We ran LDA on a neutral Sn vacancy (next to 4 Sn) in SiSn (P3m1) (24-atom cell) and found that its mean outward shift of the defect site's first shell of neighbours is -0.555 Å and its largest shift of a host atom is 0.607 Å.
We ran PBEsol on the In$_{Ga}^{×}$ defect in In$_3$GaPAs$_3$ (Pmm2, #25) (32-atom supercell) and found that its mean outward shift of the defect site's first shell of neighbours is 0.139 Å and its largest shift of a host atom is 0.141 Å.